{"formula": "the reaction Si2H6* → SiH3SiH2* + H* on Ni-terminated δ-Ni2Si(100) (axes b < a < c) precovered with 5.7 CO per nm²", "case": "1.05 nm² cell", "xc": "harmonic transition-state theory on optB88-vdW//rev-vdW-DF2", "remark": "the same calculation in rev-vdW-DF2 missed its lab check on clean surfaces' barriers; an adsorbate has partly split; it may split as it lands", "decadic logarithm of the forward rate coefficient in s⁻¹ at 200 °C": 11.7, "decadic logarithm of the forward rate coefficient in s⁻¹ at 300 °C": 12.0, "decadic logarithm of the forward rate coefficient in s⁻¹ at 400 °C": 12.2}